When In2NP (P-6m2, #187) is calculated with PBE+D3(BJ), the formation energy is 0.72 eV/atom.
We ran MACE-MPA-0 (machine-learned potential) on HfZr2NbO8 (hafnium zirconium niobium oxide) (Pmm2, #25) and found that its formation energy is -3.29 eV/atom.
When Sn2GeGa5 (P3m1, #156) is calculated with MS2 (remark: doubtful: it includes the strain energy of another functional's geometry), the formation energy is 0.13 eV/atom.
We ran LDA on InBP2 (R3, #146) and found that its formation energy is 0.25 eV/atom.
When NbSSe (P3m1, #156) is calculated with PBE+D3(BJ), the formation energy is -1.03 eV/atom.
When MgCdZn2O4 (P4mm) is calculated with LDA, the formation energy is -1.84 eV/atom.
When ZrWC2 (zirconium tungsten carbide) (R-3m, #166) is calculated with PBE, the formation energy is -0.47 eV/atom.
When vacancy-ordered double perovskite SnRb2Cl6 is calculated with LDA (remark: doubtful: it includes the strain energy of another functional's geometry), the formation energy is -1.66 eV/atom. In the lab, it shows a formation enthalpy of -1529 kJ/mol, or -1.761 eV/atom (single crystal, 298 K).
We ran PBE on LuYNi8B8 (lutetium yttrium nickel boride) (P-4m2, #115) and found that its formation energy is -0.45 eV/atom.
We ran PET-OMat-S (machine-learned potential) on VTaSe4 (vanadium tantalum selenide) (Cmmm, #65) and found that its formation energy is -0.59 eV/atom.
When Ga3AlP2Sb2 (P3m1) is calculated with PBEsol, the formation energy is -0.22 eV/atom.
We ran rev-vdW-DF2 on MoWSe3Te (P3m1, #156) and found that its formation energy is -0.47 eV/atom.
When InGa2AlAs4 (indium gallium aluminum arsenide) (Cm, #8) is calculated with PET-OMAD-S (machine-learned potential), the formation energy is -0.29 eV/atom.
We ran r²SCAN on LaLuAl2O6 (lanthanum lutetium aluminum oxide) (I-42m, #121) (remark: doubtful: it includes the strain energy of another functional's geometry) and found that its formation energy is -3.62 eV/atom.
When BeSnAs2 (beryllium tin arsenide) (R3m, #160) is calculated with PBE, the formation energy is -0.10 eV/atom.
We ran PBE on 6H-ZnS (started as P63mc) and found that its formation energy is -0.82 eV/atom. In the lab, ZnS (zinc blende, F-43m) shows a formation enthalpy of -203 kJ/mol (298 K).
When Pb2F2ClBr (P4mm, #99) is calculated with PBE, the formation energy is -1.76 eV/atom.
When 2H-AlN is calculated with PBE, the formation energy is -1.41 eV/atom. As measured, it has a formation enthalpy of -318.6 kJ/mol (hexagonal).
When Sn2Ba2Se3Te3 (Cm, #8) is calculated with SCAN (remark: doubtful: it includes the strain energy of another functional's geometry), the formation energy is -0.86 eV/atom.
When Hg2Cd2O3Se (P4/mmm) is calculated with PBEsol, the formation energy is -0.44 eV/atom.
When WNiSi (tungsten nickel silicide) (Amm2, #38) is calculated with SevenNet-l3i5 (machine-learned potential), the formation energy is -0.28 eV/atom.
When Cu2InAlO4 (Imm2) is calculated with r²SCAN (remark: doubtful: it includes the strain energy of another functional's geometry), the formation energy is -1.77 eV/atom.
When Nb3AsP2 (Cm) (Cm order with 25% unlike pairs) is calculated with TPSS (remark: doubtful: it includes the strain energy of another functional's geometry), the formation energy is -0.93 eV/atom.
We ran PBEsol on Ga3AlAsP3 (R3m, #160) and found that its formation energy is -0.41 eV/atom.
We ran r²SCAN on MnPtGeSi (P21) (remark: doubtful: it includes the strain energy of another functional's geometry) and found that its formation energy is -0.23 eV/atom.
We ran revPBE on delta-WN (P-6m2) and found that its formation energy is 0.06 eV/atom. As measured, it has a formation enthalpy of -24.5 kJ/mol, or -0.127 eV/atom (δ, WC-type, 298 K).
We ran PBE+U on EuIrIn intermetallic (Pnma, #62) and found that its formation energy is -0.41 eV/atom.
When Na5InSe2S2 (P21) is calculated with PBE (remark: doubtful: it includes the strain energy of another functional's geometry), the formation energy is -1.01 eV/atom.
We ran PBEsol on Co2PdSi6 (cobalt palladium silicide) (P-3m1, #164) (remark: doubtful: it includes the strain energy of another functional's geometry) and found that its formation energy is -0.47 eV/atom.
We ran TPSS on PbCu2P2Cl2 (Fmm2, #42) (remark: doubtful: it includes the strain energy of another functional's geometry) and found that its formation energy is -0.16 eV/atom.
When ordered SnS1.4Se0.6 (P3m1, #156) (P3m1 order with 30% unlike pairs) is calculated with PBE+D3(BJ), the formation energy is -0.49 eV/atom.
We ran PBE on W3Mo3Co7 intermetallic (R3m, #160) (remark: doubtful: it includes the strain energy of another functional's geometry) and found that its formation energy is -0.03 eV/atom.